r²SCAN gives Gd2(SO4)3 (R-3c) a Gd 5d electron count per atom (filled states) of 1.1, a Gd 5d-band center vs. VBM (occupied states) of -4.01 eV, a Gd 4f electron count per atom (filled states) of 7.1, a Gd 4f-band center vs. VBM (occupied states) of -2.27 eV, a S 3p electron count per atom (filled states) of 1.2 and a S 3p-band center vs. VBM (occupied states) of -6.01 eV.

r²SCAN gives Sr2InSn3 (Cm) an In 5s electron count per atom (filled states) of 1.4, an occupied In 5s band center relative to the Fermi level of -5.47 eV, an In 5p electron count per atom (filled states) of 2.3, an occupied In 5p band center relative to the Fermi level of -2.86 eV, a Sn 5s electron count per atom (filled states) of 1.6 and an occupied Sn 5s band center relative to the Fermi level of -7.31 eV.

r²SCAN gives ScAuAl2 (Cmcm) a Sc 3d electron count per atom (filled states) of 1.9, an occupied Sc 3d band center relative to the Fermi level of -1.79 eV, an Au 5d electron count per atom (filled states) of 9.5, an occupied Au 5d band center relative to the Fermi level of -5.87 eV, an Al 3p electron count per atom (filled states) of 2.4 and an occupied Al 3p band center relative to the Fermi level of -3.55 eV.

r²SCAN predicts that BaAu10Bi (Pmmm) has a Bi 6p electron count per atom (filled states) of 3.3 and an occupied Bi 6p band center relative to the Fermi level of -2.52 eV.

r²SCAN+rVV10 gives Cs2UNpS4 (P2/m) a Np 5f electron count per atom (filled states) of 4.1, an occupied Np 5f band center relative to the Fermi level of -1.38 eV, a S 3p electron count per atom (filled states) of 4.7 and an occupied S 3p band center relative to the Fermi level of -3.90 eV.

r²SCAN predicts that ordered Li2Ge1.5Si0.5O5 (P1) has an O 2p electron count per atom (filled states) of 5.1 and an O 2p-band center vs. VBM (occupied states) of -2.03 eV.

r²SCAN+rVV10 predicts that CsAgO (I4/mmm) has a Cs 5p electron count per atom (filled states) of 5.9, a Cs 5p-band center vs. VBM (occupied states) of -8.14 eV, an Ag 4d electron count per atom (filled states) of 9.7, an Ag 4d-band center vs. VBM (occupied states) of -3.46 eV, an O 2p electron count per atom (filled states) of 5.2 and an O 2p-band center vs. VBM (occupied states) of -2.11 eV.

r²SCAN gives Ti3CuAl3Ge2 (P-62m) a Ti 3d electron count per atom (filled states) of 3.0, an occupied Ti 3d band center relative to the Fermi level of -1.89 eV, a Cu 3d electron count per atom (filled states) of 9.7, an occupied Cu 3d band center relative to the Fermi level of -4.62 eV, an Al 3p electron count per atom (filled states) of 2.4 and an occupied Al 3p band center relative to the Fermi level of -4.31 eV.